Calculated properties

We ran r²SCAN on the nitrogen self-interstitial in beta-N<sub>4</sub>Si<sub>3</sub> (P6<sub>3</sub>/m, #176) (N site (3 × Si, 1.73–1.74 Å), q = -1) and found that its Si Bader charge (one atom, 3.1 Å from the defect center) is 3.08 e, its N Bader charge (one atom, 3.2 Å from the defect center) is -2.31 e, its N Bader charge (one atom, 3.5 Å from the defect center) is -2.30 e, its N Bader charge (one atom, 4.0 Å from the defect center) is -2.30 e and its Si Bader charge (one atom, 4.0 Å from the defect center) is 3.09 e. When a Si atom (in F2Si; bonded to 2 F, and to O and Si of the surface) of reacted SiF2 (inserted into a surface Si-O bond) on amorphous SiO2 with 4.1 OH per nm² (coverage 0.69 per nm²) is calculated with r2SCAN on r2SCAN+rVV10 geometries (remark: one small patch, and a learned potential made the glass; the surface is metastable, as it has a lower form; other products may be lower), the initial-state Bader charge of Si (no core hole) is 2.34 e, the final-state Bader charge of Si, including the core-hole charge is 2.22 e and the ΔN<sub>Bader</sub> of the adsorbate (core-hole state minus ground state, overestimates charge transfer) is 0.85. We ran r2SCAN on r2SCAN+rVV10 geometries on a surface Si atom (bonded to 3 Si, and to Nb of the adsorbate; 0.3 Å below the adsorbate-free surface's top heavy atom; one of 2 alike) beside reacted NbCl5 (split into Cl2Nb (on Si) and 3 × Cl (on Si)) on clean Si(100)-p(2×2) surface with asymmetric dimers (surface coverage 0.85 nm⁻²) (remark: other products may be lower) and found that its initial-state Bader charge of Si (no core hole) is -0.19 e, its final-state Bader charge of Si, including the core-hole charge is -1.26 e and its difference between the highest and lowest initial-state Si 2p3/2 shifts of like atoms is 0.15 eV. We ran r2SCAN on r2SCAN+rVV10 geometries on a surface Si atom (bonded to 3 Co and 3 Si, and to S of the adsorbate; level with the adsorbate-free surface's top heavy atom) beside reacted H2S (split into SH (on Co and Si) and H (on Co)) on adsorbate-free (111) surface of CoSi<sub>2</sub> with Si/Co/Si as its top three atomic layers (surface coverage 0.91 nm⁻²) (remark: other products may be lower) and found that its initial-state Bader charge of Si (no core hole) is 0.93 e and its final-state Bader charge of Si, including the core-hole charge is -0.09 e.